{"compound": "interstitial O in amorphous In-Zn oxide (In:Zn = 5:1)", "system": "charge -1, with O bonded to Zn at 2.02 Å, In at 2.31 Å, In at 2.32 Å, In at 2.41 Å", "method": "r²SCAN", "remark": "a learned potential made the glass", "Bader charge q_Bader of that O [e]": -1.15}